B6As (R-3m) by TASK -> calculated excess of the least direct gap over the band gap in TASK 0.00 eV